The (Sn_Hf–N_i) defect complex in monoclinic HfO2 (charge +2, spin 1/2, about C1 symmetry, nucleus: Hf with 7 O at 2.06 to 2.27 Å and 1 N at 2.38 Å, 2.38 Å from the atom with the most spin) was studied in HSE (remark: the isotropic part lacks core polarization), where its hafnium-177 hyperfine interaction tensor eigenvalue closest to zero equals -7.97 MHz, its ¹⁷⁷Hf principal hyperfine coupling constant (middle by magnitude) equals -8.22 MHz and its ¹⁷⁷Hf HFC principal value Aii (greatest in magnitude) equals -10.1 MHz.